uncoated wurtzite-phase ZnO (10-10), ordered monolayer of the sulfonic acid C10H5F17O3S (R-SO3H → RSO3* + H*, R = 1H,1H,2H,2H-perfluorodecyl, H* on a surface anion), coverage 2.98 molecules nm⁻², 1 per surface cell
functional: rev-vdW-DF2
remark: this kind of calculation missed its lab check; such tilts were far too large
chain tilt angle from the surface normal: 41 degrees

bare (0001)-oriented ruthenium surface, ordered monolayer of the thiol C18H38S (R-SH → RS* + ½ H2, R = octadecyl), coverage 3.97 molecules nm⁻², 1 per surface cell
functional: rev-vdW-DF2
remark: this kind of calculation missed its lab check; such tilts were far too large
chain tilt angle from the surface normal: 46 degrees

gaseous Rh(MeCp)(C2H4)2, name: bis(ethylene)(methylcyclopentadienyl)rhodium
functional: binary-encounter-Bethe (BEB) theory on G0W0 levels//ωB97X-D3(BJ)
remark: not checked against measurements
ionization rate constant K_iz for Maxwellian electrons at T_e = 2 eV: 2e-15 m³/s
ionization rate constant K_iz for Maxwellian electrons at T_e = 3 eV: 1.2e-14 m³/s
ionization rate constant K_iz for Maxwellian electrons at T_e = 5 eV: 6e-14 m³/s
ionization rate constant K_iz for Maxwellian electrons at T_e = 10 eV: 2.7e-13 m³/s

Al3InP4 (P-43m, no. 215), interstitial nitrogen (N_i), alloy with an ordered atomic arrangement
functional: DD-RSH-CAM
remark: a lower state may be missing; this method missed its lab check
lowest stable charge state q: -1 e